{"compound": "Si–Si bond cleavage in the silicon cluster model Si(SiH3)F2-SiH3 by HF and acetic acid in aqueous solution", "system": "3 further explicit waters, etchant at 1 mol/L, its parts already together, associative path", "method": "ωB97M-V/SMD//B3LYP-D4", "remark": "this method missed its lab check; rough, as its top isn't a saddle; B3LYP-D4 and ωB97M-V disagree, so the saddle may be misplaced", "gas-phase electronic part of the Gibbs energy barrier at 25 °C [kJ/mol]": 69.8, "continuum solvation part of the Gibbs energy barrier at 25 °C [kJ/mol]": -49.9, "zero-point part of the Gibbs energy barrier at 25 °C [kJ/mol]": -1.8, "thermal enthalpy part of the Gibbs energy barrier at 25 °C [kJ/mol]": 0.9, "entropic (-TΔS) part of the Gibbs energy barrier at 25 °C [kJ/mol]": 54.1}
{"compound": "the aqueous cleavage of the Sn-O bond of Sn(OH)3-OSn(OH)3 (a cluster model of SnO2) by F⁻", "system": "1 further explicit water, etchant at 1 mol/L, a path on which the metal first binds the new group", "method": "ωB97M-V/SMD//B3LYP-D4", "remark": "this method missed its lab check; the metal has fewer neighbors than in many solids, so may react far more easily than its film; the metal may hold too few waters; with so few waters the separated reactants lie too high, so the etchant seems too reactive; ωB97M-V's barriers on metals are below measured ones; forms with a further bridge, which can be much lower, were left out", "gas-phase electronic part of the Gibbs energy barrier at 25 °C [kJ/mol]": 52.8, "continuum solvation part of the Gibbs energy barrier at 25 °C [kJ/mol]": 17.3, "zero-point part of the Gibbs energy barrier at 25 °C [kJ/mol]": -1.4, "thermal enthalpy part of the Gibbs energy barrier at 25 °C [kJ/mol]": -2.9, "entropic (-TΔS) part of the Gibbs energy barrier at 25 °C [kJ/mol]": 4.9}
{"compound": "aqueous-phase scission of the silicon–oxygen bond in Si(OH)F2-OSiH3 (a molecular model for SiO2) by the F⁻ ion", "system": "2 further explicit waters, etchant at 1 mol/L, associative path", "method": "ωB97M-V/SMD//B3LYP-D4", "remark": "this method missed its lab check", "gas-phase electronic part of the Gibbs energy barrier at 25 °C [kJ/mol]": 121.3, "continuum solvation part of the Gibbs energy barrier at 25 °C [kJ/mol]": -45.6, "zero-point part of the Gibbs energy barrier at 25 °C [kJ/mol]": -11.1, "thermal enthalpy part of the Gibbs energy barrier at 25 °C [kJ/mol]": -6.5, "entropic (-TΔS) part of the Gibbs energy barrier at 25 °C [kJ/mol]": 16.0}
{"compound": "Ge–Si oxidation by HO2⁻(aq) in SiGe modeled as the GeH2(OH)-SiH3 cluster", "system": "3 further explicit waters, etchant at 1 mol/L, multistep oxidation", "method": "ωB97M-V/SMD//B3LYP-D4", "remark": "this method missed its lab check; ωB97M-V's barriers for Ge and SiGe are far above those from measured etch rates", "gas-phase electronic part of the Gibbs energy barrier at 25 °C [kJ/mol]": -104.5, "continuum solvation part of the Gibbs energy barrier at 25 °C [kJ/mol]": 77.1, "zero-point part of the Gibbs energy barrier at 25 °C [kJ/mol]": 7.6, "thermal enthalpy part of the Gibbs energy barrier at 25 °C [kJ/mol]": -1.4, "entropic (-TΔS) part of the Gibbs energy barrier at 25 °C [kJ/mol]": 54.8}
{"compound": "reaction of the OH⁻ ion with SiH(GeH3)2-H (a cluster model of SiGe) in water that breaks the Si-H bond", "system": "3 further explicit waters, etchant at 1 mol/L, associative path", "method": "ωB97M-V/SMD//B3LYP-D4", "remark": "this method missed its lab check", "gas-phase electronic part of the Gibbs energy barrier at 25 °C [kJ/mol]": -54.8, "continuum solvation part of the Gibbs energy barrier at 25 °C [kJ/mol]": 63.4, "zero-point part of the Gibbs energy barrier at 25 °C [kJ/mol]": 6.5, "thermal enthalpy part of the Gibbs energy barrier at 25 °C [kJ/mol]": -2.9, "entropic (-TΔS) part of the Gibbs energy barrier at 25 °C [kJ/mol]": 59.2}
{"compound": "aqueous cleavage of the Si-O bond of Si(OH)2-O in the ring Si(OH)2O(SiH2O)3 (a cluster model of SiO2) by water (helped by H3PO4)", "system": "3 further explicit waters, etchant at 1 mol/L, associative path", "method": "ωB97M-V/SMD//B3LYP-D4", "remark": "this method missed its lab check", "gas-phase electronic part of the Gibbs energy barrier at 25 °C [kJ/mol]": 3.9, "continuum solvation part of the Gibbs energy barrier at 25 °C [kJ/mol]": 2.7, "zero-point part of the Gibbs energy barrier at 25 °C [kJ/mol]": 19.6, "thermal enthalpy part of the Gibbs energy barrier at 25 °C [kJ/mol]": -6.7, "entropic (-TΔS) part of the Gibbs energy barrier at 25 °C [kJ/mol]": 74.5}
{"compound": "Si–Ge hydrolysis (cluster: SiH(GeH3)F-GeH3, model for: SiGe, reagent and solvent: water)", "system": "3 further explicit waters, in pure water, associative path", "method": "ωB97M-V/SMD//B3LYP-D4", "remark": "this method missed its lab check; ωB97M-V's barriers for Ge and SiGe are far above those from measured etch rates", "gas-phase electronic part of the Gibbs energy barrier at 25 °C [kJ/mol]": 95.2, "continuum solvation part of the Gibbs energy barrier at 25 °C [kJ/mol]": -65.5, "zero-point part of the Gibbs energy barrier at 25 °C [kJ/mol]": 0.2, "thermal enthalpy part of the Gibbs energy barrier at 25 °C [kJ/mol]": 0.2, "entropic (-TΔS) part of the Gibbs energy barrier at 25 °C [kJ/mol]": 42.0}
{"compound": "Ga-O bond cleavage by HCl in aqueous solution in Ga(OH)2(H2O)-OZn(OH)(H2O)2 (a cluster model for In, Ga, Zn or Sn oxides such as IGZO or ITO)", "system": "3 further explicit waters, etchant at 1 mol/L, its parts already together, a path on which the metal first binds the new group", "method": "ωB97M-V/SMD//B3LYP-D4", "remark": "this method missed its lab check; the metal has fewer neighbors than in many solids, so may react far more easily than its film; the metal may hold too few waters; ωB97M-V's barriers on metals are below measured ones; forms with a further bridge, which can be much lower, were left out", "gas-phase electronic part of the Gibbs energy barrier at 25 °C [kJ/mol]": 64.3, "continuum solvation part of the Gibbs energy barrier at 25 °C [kJ/mol]": -17.6, "zero-point part of the Gibbs energy barrier at 25 °C [kJ/mol]": -6.8, "thermal enthalpy part of the Gibbs energy barrier at 25 °C [kJ/mol]": 1.6, "entropic (-TΔS) part of the Gibbs energy barrier at 25 °C [kJ/mol]": -3.9}
{"compound": "the aqueous cleavage of the Si-N bond of Si(OSi(OH)3)(OH)2-NHSiH3 (a cluster model of nitride with silica on it) by H3PO4", "system": "3 further explicit waters, etchant at 1 mol/L, associative path", "method": "ωB97M-V/SMD//B3LYP-D4", "remark": "this method missed its lab check; ωB97M-V's Si-N barriers are far below those from measured etch rates", "gas-phase electronic part of the Gibbs energy barrier at 25 °C [kJ/mol]": -122.9, "continuum solvation part of the Gibbs energy barrier at 25 °C [kJ/mol]": 69.5, "zero-point part of the Gibbs energy barrier at 25 °C [kJ/mol]": 18.9, "thermal enthalpy part of the Gibbs energy barrier at 25 °C [kJ/mol]": -6.2, "entropic (-TΔS) part of the Gibbs energy barrier at 25 °C [kJ/mol]": 71.2}
{"compound": "aqueous cleavage of the Si-H bond of Si(SiH3)3-H (a cluster model of silicon) by HO2⁻ (keeping its O-O bond)", "system": "3 further explicit waters, etchant at 1 mol/L, associative path", "method": "ωB97M-V/SMD//B3LYP-D4", "remark": "this method missed its lab check", "gas-phase electronic part of the Gibbs energy barrier at 25 °C [kJ/mol]": -41.5, "continuum solvation part of the Gibbs energy barrier at 25 °C [kJ/mol]": 78.2, "zero-point part of the Gibbs energy barrier at 25 °C [kJ/mol]": -4.6, "thermal enthalpy part of the Gibbs energy barrier at 25 °C [kJ/mol]": 0.2, "entropic (-TΔS) part of the Gibbs energy barrier at 25 °C [kJ/mol]": 51.6}
{"compound": "breaking of the Si-C bond by H2O attack on Si(OH)2F-CH3 (a molecular model of low-k organosilicate) in aqueous media", "system": "3 further explicit waters, in pure water, direct path with no adduct", "method": "ωB97M-V/SMD//B3LYP-D4", "remark": "this method missed its lab check", "gas-phase electronic part of the Gibbs energy barrier at 25 °C [kJ/mol]": 123.5, "continuum solvation part of the Gibbs energy barrier at 25 °C [kJ/mol]": 7.6, "zero-point part of the Gibbs energy barrier at 25 °C [kJ/mol]": 4.8, "thermal enthalpy part of the Gibbs energy barrier at 25 °C [kJ/mol]": -5.6, "entropic (-TΔS) part of the Gibbs energy barrier at 25 °C [kJ/mol]": 55.4}
{"compound": "water-induced Si–Si bond scission in the SiH2(OH)-SiH3 cluster model of silicon in aqueous solution", "system": "3 further explicit waters, in pure water, direct path with no adduct", "method": "ωB97M-V/SMD//B3LYP-D4", "remark": "this method missed its lab check", "gas-phase electronic part of the Gibbs energy barrier at 25 °C [kJ/mol]": 147.2, "continuum solvation part of the Gibbs energy barrier at 25 °C [kJ/mol]": -86.8, "zero-point part of the Gibbs energy barrier at 25 °C [kJ/mol]": 2.6, "thermal enthalpy part of the Gibbs energy barrier at 25 °C [kJ/mol]": -0.6, "entropic (-TΔS) part of the Gibbs energy barrier at 25 °C [kJ/mol]": 39.4}
{"compound": "aqueous Ge-H bond hydrolysis in Ge(GeH3)3-H (a Ge model cluster)", "system": "3 further explicit waters, in pure water, direct path with no adduct", "method": "ωB97M-V/SMD//B3LYP-D4", "remark": "this method missed its lab check; ωB97M-V's barriers for Ge and SiGe are far above those from measured etch rates", "gas-phase electronic part of the Gibbs energy barrier at 25 °C [kJ/mol]": 196.1, "continuum solvation part of the Gibbs energy barrier at 25 °C [kJ/mol]": -39.1, "zero-point part of the Gibbs energy barrier at 25 °C [kJ/mol]": -8.4, "thermal enthalpy part of the Gibbs energy barrier at 25 °C [kJ/mol]": -2.2, "entropic (-TΔS) part of the Gibbs energy barrier at 25 °C [kJ/mol]": 51.1}
{"compound": "aqueous cleavage of the Si-O bond of Si(CH3)(OH)2-OSiH3 (a cluster model of a low-k organosilicate) by NH2OH (by its O)", "system": "3 further explicit waters, etchant at 1 mol/L, associative path", "method": "ωB97M-V/SMD//B3LYP-D4", "remark": "this method missed its lab check", "gas-phase electronic part of the Gibbs energy barrier at 25 °C [kJ/mol]": 62.2, "continuum solvation part of the Gibbs energy barrier at 25 °C [kJ/mol]": -31.0, "zero-point part of the Gibbs energy barrier at 25 °C [kJ/mol]": 11.1, "thermal enthalpy part of the Gibbs energy barrier at 25 °C [kJ/mol]": -3.9, "entropic (-TΔS) part of the Gibbs energy barrier at 25 °C [kJ/mol]": 60.5}
{"compound": "oxidation by aqueous Cl2 of the Si–Si bond in silicon modeled as a SiH(SiH3)2–SiH3 cluster", "system": "3 further explicit waters, etchant at 1 mol/L, one-step oxidation", "method": "ωB97M-V/SMD//B3LYP-D4", "remark": "this method missed its lab check", "gas-phase electronic part of the Gibbs energy barrier at 25 °C [kJ/mol]": 45.4, "continuum solvation part of the Gibbs energy barrier at 25 °C [kJ/mol]": -0.2, "zero-point part of the Gibbs energy barrier at 25 °C [kJ/mol]": 4.0, "thermal enthalpy part of the Gibbs energy barrier at 25 °C [kJ/mol]": 2.6, "entropic (-TΔS) part of the Gibbs energy barrier at 25 °C [kJ/mol]": 47.4}
{"compound": "breaking of the silicon-silicon bond in Si(SiH3)2(OH)-SiH3 (a molecular model of silicon) by the H2F3⁻ ion in water", "system": "3 further explicit waters, etchant at 1 mol/L, associative path", "method": "ωB97M-V/SMD//B3LYP-D4", "remark": "this method missed its lab check", "gas-phase electronic part of the Gibbs energy barrier at 25 °C [kJ/mol]": -45.3, "continuum solvation part of the Gibbs energy barrier at 25 °C [kJ/mol]": 64.5, "zero-point part of the Gibbs energy barrier at 25 °C [kJ/mol]": 3.1, "thermal enthalpy part of the Gibbs energy barrier at 25 °C [kJ/mol]": 0.4, "entropic (-TΔS) part of the Gibbs energy barrier at 25 °C [kJ/mol]": 54.4}
{"compound": "aqueous-phase Si–Cl cleavage through HF attack on a SiH(SiH3)2–Cl cluster representing silicon after halogen etching", "system": "3 further explicit waters, etchant at 1 mol/L, associative path", "method": "ωB97M-V/SMD//B3LYP-D4", "remark": "this method missed its lab check", "gas-phase electronic part of the Gibbs energy barrier at 25 °C [kJ/mol]": 0.6, "continuum solvation part of the Gibbs energy barrier at 25 °C [kJ/mol]": -16.2, "zero-point part of the Gibbs energy barrier at 25 °C [kJ/mol]": -0.3, "thermal enthalpy part of the Gibbs energy barrier at 25 °C [kJ/mol]": 2.0, "entropic (-TΔS) part of the Gibbs energy barrier at 25 °C [kJ/mol]": 46.6}
{"compound": "aqueous cleavage of the Ge-Ge bond of GeH2(GeH3)-GeH3 (a cluster model of germanium) by water (helped by ethylenediamine)", "system": "3 further explicit waters, etchant at 1 mol/L, direct path with no adduct", "method": "ωB97M-V/SMD//B3LYP-D4", "remark": "this method missed its lab check; ωB97M-V's barriers for Ge and SiGe are far above those from measured etch rates", "gas-phase electronic part of the Gibbs energy barrier at 25 °C [kJ/mol]": 78.0, "continuum solvation part of the Gibbs energy barrier at 25 °C [kJ/mol]": 10.2, "zero-point part of the Gibbs energy barrier at 25 °C [kJ/mol]": -10.0, "thermal enthalpy part of the Gibbs energy barrier at 25 °C [kJ/mol]": 2.0, "entropic (-TΔS) part of the Gibbs energy barrier at 25 °C [kJ/mol]": 49.1}
{"compound": "aqueous cleavage of the Si-As bond of SiH2(OH)-AsH2 (a cluster model of arsenic-doped silicon) by HF", "system": "3 further explicit waters, etchant at 1 mol/L, associative path", "method": "ωB97M-V/SMD//B3LYP-D4", "remark": "this method missed its lab check", "gas-phase electronic part of the Gibbs energy barrier at 25 °C [kJ/mol]": 20.6, "continuum solvation part of the Gibbs energy barrier at 25 °C [kJ/mol]": -9.3, "zero-point part of the Gibbs energy barrier at 25 °C [kJ/mol]": -2.6, "thermal enthalpy part of the Gibbs energy barrier at 25 °C [kJ/mol]": 0.1, "entropic (-TΔS) part of the Gibbs energy barrier at 25 °C [kJ/mol]": 48.2}
{"compound": "reaction of water with Si(OH)3–CH2SiH3 (model compound for SiC or SiCO) that cleaves the Si–C linkage in aqueous solution", "system": "no further explicit waters, etchant at 1 mol/L, direct path with no adduct", "method": "ωB97M-V/SMD//B3LYP-D4", "remark": "this method missed its lab check", "gas-phase electronic part of the Gibbs energy barrier at 25 °C [kJ/mol]": 153.6, "continuum solvation part of the Gibbs energy barrier at 25 °C [kJ/mol]": 23.0, "zero-point part of the Gibbs energy barrier at 25 °C [kJ/mol]": 1.6, "thermal enthalpy part of the Gibbs energy barrier at 25 °C [kJ/mol]": -4.7, "entropic (-TΔS) part of the Gibbs energy barrier at 25 °C [kJ/mol]": 32.4}
{"compound": "breaking of the Si-C bond by H2O attack on Si(CH3)3-CH3 (a molecular model of low-k organosilicate) in aqueous media", "system": "3 further explicit waters, in pure water, dissociative path", "method": "ωB97M-V/SMD//B3LYP-D4", "remark": "this method missed its lab check", "gas-phase electronic part of the Gibbs energy barrier at 25 °C [kJ/mol]": 297.2, "continuum solvation part of the Gibbs energy barrier at 25 °C [kJ/mol]": -106.8, "zero-point part of the Gibbs energy barrier at 25 °C [kJ/mol]": -9.5, "thermal enthalpy part of the Gibbs energy barrier at 25 °C [kJ/mol]": 3.3, "entropic (-TΔS) part of the Gibbs energy barrier at 25 °C [kJ/mol]": 32.7}
{"compound": "the aqueous cleavage of the Si-O bond of Si(OH)3-OAs(OH)2 (a cluster model of arsenic-doped oxide) by F⁻", "system": "3 further explicit waters, etchant at 1 mol/L, associative path", "method": "ωB97M-V/SMD//B3LYP-D4", "remark": "this method missed its lab check", "gas-phase electronic part of the Gibbs energy barrier at 25 °C [kJ/mol]": -132.6, "continuum solvation part of the Gibbs energy barrier at 25 °C [kJ/mol]": 97.5, "zero-point part of the Gibbs energy barrier at 25 °C [kJ/mol]": 15.6, "thermal enthalpy part of the Gibbs energy barrier at 25 °C [kJ/mol]": -5.1, "entropic (-TΔS) part of the Gibbs energy barrier at 25 °C [kJ/mol]": 67.0}
{"compound": "Si–N bond cleavage in Si(CH2SiH3)(OH)2-NHSiH3 (a cluster model of SiCN) by HF2⁻ in aqueous solution", "system": "3 further explicit waters, etchant at 1 mol/L, associative path", "method": "ωB97M-V/SMD//B3LYP-D4", "remark": "this method missed its lab check; ωB97M-V's Si-N barriers are far below those from measured etch rates", "gas-phase electronic part of the Gibbs energy barrier at 25 °C [kJ/mol]": 21.7, "continuum solvation part of the Gibbs energy barrier at 25 °C [kJ/mol]": -31.7, "zero-point part of the Gibbs energy barrier at 25 °C [kJ/mol]": 18.5, "thermal enthalpy part of the Gibbs energy barrier at 25 °C [kJ/mol]": -1.4, "entropic (-TΔS) part of the Gibbs energy barrier at 25 °C [kJ/mol]": 57.1}
{"compound": "the aqueous cleavage of the Si-C bond of Si(CH3)2(OH)-CH3 (a cluster model of a low-k organosilicate) by HF", "system": "3 further explicit waters, etchant at 1 mol/L, dissociative path", "method": "ωB97M-V/SMD//B3LYP-D4", "remark": "this method missed its lab check", "gas-phase electronic part of the Gibbs energy barrier at 25 °C [kJ/mol]": 153.2, "continuum solvation part of the Gibbs energy barrier at 25 °C [kJ/mol]": -32.0, "zero-point part of the Gibbs energy barrier at 25 °C [kJ/mol]": -5.4, "thermal enthalpy part of the Gibbs energy barrier at 25 °C [kJ/mol]": 3.6, "entropic (-TΔS) part of the Gibbs energy barrier at 25 °C [kJ/mol]": 38.6}
{"compound": "the aqueous oxidation of the Si-Ge bond of Si(GeH3)(OH)2-GeH3 (a cluster model of SiGe) by H2O2", "system": "3 further explicit waters, etchant at 1 mol/L, multistep oxidation", "method": "ωB97M-V/SMD//B3LYP-D4", "remark": "this method missed its lab check; ωB97M-V's barriers for Ge and SiGe are far above those from measured etch rates", "gas-phase electronic part of the Gibbs energy barrier at 25 °C [kJ/mol]": -19.8, "continuum solvation part of the Gibbs energy barrier at 25 °C [kJ/mol]": 55.1, "zero-point part of the Gibbs energy barrier at 25 °C [kJ/mol]": 4.5, "thermal enthalpy part of the Gibbs energy barrier at 25 °C [kJ/mol]": -4.6, "entropic (-TΔS) part of the Gibbs energy barrier at 25 °C [kJ/mol]": 64.1}
{"compound": "aqueous cleavage of the Sc-N bond of Sc(OH)2(H2O)-NHSc(OH)2(H2O) (a cluster model of ScN) by H2O2 (keeping its O-O bond)", "system": "3 further explicit waters, etchant at 1 mol/L, a path on which the metal first binds the new group", "method": "ωB97M-V/SMD//B3LYP-D4", "remark": "this method missed its lab check; the metal has fewer neighbors than in many solids, so may react far more easily than its film; the metal may hold too few waters; ωB97M-V's barriers on metals are below measured ones; forms with a further bridge, which can be much lower, were left out", "gas-phase electronic part of the Gibbs energy barrier at 25 °C [kJ/mol]": 60.3, "continuum solvation part of the Gibbs energy barrier at 25 °C [kJ/mol]": -9.7, "zero-point part of the Gibbs energy barrier at 25 °C [kJ/mol]": 2.4, "thermal enthalpy part of the Gibbs energy barrier at 25 °C [kJ/mol]": -4.3, "entropic (-TΔS) part of the Gibbs energy barrier at 25 °C [kJ/mol]": 9.8}
{"compound": "HF2⁻-mediated Zr–O bond cleavage in the Zr(OH)3-OSi(OH)3 cluster model of zirconium silicate in aqueous solution", "system": "3 further explicit waters, etchant at 1 mol/L, a path on which the metal first binds the new group", "method": "ωB97M-V/SMD//B3LYP-D4", "remark": "this method missed its lab check; the metal has fewer neighbors than in many solids, so may react far more easily than its film; the metal may hold too few waters; ωB97M-V's barriers on metals are below measured ones; forms with a further bridge, which can be much lower, were left out", "gas-phase electronic part of the Gibbs energy barrier at 25 °C [kJ/mol]": 38.2, "continuum solvation part of the Gibbs energy barrier at 25 °C [kJ/mol]": 19.3, "zero-point part of the Gibbs energy barrier at 25 °C [kJ/mol]": -3.8, "thermal enthalpy part of the Gibbs energy barrier at 25 °C [kJ/mol]": -1.9, "entropic (-TΔS) part of the Gibbs energy barrier at 25 °C [kJ/mol]": 3.0}
{"compound": "aqueous oxidation of the Si-Si bond of Si(OSiH3)(SiH3)2-SiH3 (a cluster model of silicon under its native oxide) by H2O2", "system": "3 further explicit waters, etchant at 1 mol/L, multistep oxidation", "method": "ωB97M-V/SMD//B3LYP-D4", "remark": "this method missed its lab check", "gas-phase electronic part of the Gibbs energy barrier at 25 °C [kJ/mol]": 56.3, "continuum solvation part of the Gibbs energy barrier at 25 °C [kJ/mol]": -5.6, "zero-point part of the Gibbs energy barrier at 25 °C [kJ/mol]": 0.7, "thermal enthalpy part of the Gibbs energy barrier at 25 °C [kJ/mol]": -4.1, "entropic (-TΔS) part of the Gibbs energy barrier at 25 °C [kJ/mol]": 62.7}
{"compound": "Si-N bond breaking by H3PO4(aq) in SiCN modeled as a Si(CH3)(NH2)2-NHSiH3 cluster", "system": "3 further explicit waters, etchant at 1 mol/L, associative path", "method": "ωB97M-V/SMD//B3LYP-D4", "remark": "this method missed its lab check; probably overstates the barrier, as another protonated group would leave first; ωB97M-V's Si-N barriers are far below those from measured etch rates", "gas-phase electronic part of the Gibbs energy barrier at 25 °C [kJ/mol]": 162.8, "continuum solvation part of the Gibbs energy barrier at 25 °C [kJ/mol]": -97.5, "zero-point part of the Gibbs energy barrier at 25 °C [kJ/mol]": -6.5, "thermal enthalpy part of the Gibbs energy barrier at 25 °C [kJ/mol]": -4.8, "entropic (-TΔS) part of the Gibbs energy barrier at 25 °C [kJ/mol]": 8.6}
{"compound": "reaction of the OH⁻ ion with GeH2(SiH3)-H (a cluster model of SiGe) in water that breaks the Ge-H bond", "system": "3 further explicit waters, etchant at 1 mol/L, direct path with no adduct", "method": "ωB97M-V/SMD//B3LYP-D4", "remark": "this method missed its lab check; ωB97M-V's barriers for Ge and SiGe are far above those from measured etch rates", "gas-phase electronic part of the Gibbs energy barrier at 25 °C [kJ/mol]": 36.9, "continuum solvation part of the Gibbs energy barrier at 25 °C [kJ/mol]": 34.8, "zero-point part of the Gibbs energy barrier at 25 °C [kJ/mol]": -2.1, "thermal enthalpy part of the Gibbs energy barrier at 25 °C [kJ/mol]": -2.1, "entropic (-TΔS) part of the Gibbs energy barrier at 25 °C [kJ/mol]": 53.0}
{"compound": "Si–Si bond cleavage in the SiGe cluster model SiH2(OH)-Si(GeH3)3 by OH⁻ in aqueous solution", "system": "3 further explicit waters, etchant at 1 mol/L, associative path", "method": "ωB97M-V/SMD//B3LYP-D4", "remark": "this method missed its lab check", "gas-phase electronic part of the Gibbs energy barrier at 25 °C [kJ/mol]": 29.6, "continuum solvation part of the Gibbs energy barrier at 25 °C [kJ/mol]": 15.8, "zero-point part of the Gibbs energy barrier at 25 °C [kJ/mol]": -1.2, "thermal enthalpy part of the Gibbs energy barrier at 25 °C [kJ/mol]": -4.0, "entropic (-TΔS) part of the Gibbs energy barrier at 25 °C [kJ/mol]": 10.4}
{"compound": "aqueous wet-etch step in which water, with help from H2SO4, breaks the Si-O bond of the low-k OSG model Si(CH3)(OH)2-OSiH3", "system": "3 further explicit waters, etchant at 1 mol/L, its parts already together, associative path", "method": "ωB97M-V/SMD//B3LYP-D4", "remark": "this method missed its lab check", "gas-phase electronic part of the Gibbs energy barrier at 25 °C [kJ/mol]": -41.3, "continuum solvation part of the Gibbs energy barrier at 25 °C [kJ/mol]": 57.1, "zero-point part of the Gibbs energy barrier at 25 °C [kJ/mol]": 5.0, "thermal enthalpy part of the Gibbs energy barrier at 25 °C [kJ/mol]": -0.8, "entropic (-TΔS) part of the Gibbs energy barrier at 25 °C [kJ/mol]": 56.3}